First-principles data

Q: What does LDA give for CaPPt [Pmc21] (remark: doubtful: it includes the strain energy of another functional's geometry)?
A: The formation energy is -1.19 eV per atom.

Q: What does HSE06 give for a (100)-oriented film of BaSb2Zn2 (thickness ≈ 13 Å, indices referred to the ordered cell, Hg substituted for the outermost Zn)?
A: The density of states within about 0.2 eV of the Fermi level is 0.304 states/eV per atom.